[LDA on r2SCAN+rVV10 geometries] free-standing ZrO2 slab (parent phase: polar orthorhombic Pca21, orientation: (100), cation layers: 6), polar axis: c, surface substitution: O by NH, 1 per face, cell area: 26 Å² (remark: not checked against measurements; sensitive to the arrangement of H): magnitude of the difference between its faces' vacuum levels = 0.00 eV
[r2SCAN on r2SCAN+rVV10 geometries] free-standing HfO2 slab (parent phase: tetragonal P42/nmc, orientation: (101), cation layers: 5), 3 adsorbed NH3 per face per 45 Å² surface unit cell, indices based on a 3.6 × 3.6 × 5.2 Å unit cell (remark: not checked against measurements; it may have no barrier to the lower form; sensitive to the arrangement of H; only metastable): magnitude of the difference between its faces' vacuum levels = 0.00 eV
[r2SCAN on r2SCAN+rVV10 geometries] free-standing Hf0.5Zr0.5O2 slab (parent phase: tetragonal P42/nmc, orientation: (112), cation layers: 8), orientation given in the axes of a 3.6 × 3.6 × 5.2 Å cell, Hf planes alternating with Zr planes, 3 HF per surface, in-plane cell area 37 Å² (remark: not checked against measurements; it may have no barrier to the lower form; sensitive to the arrangement of H; only metastable): magnitude of the difference between its faces' vacuum levels = 0.01 eV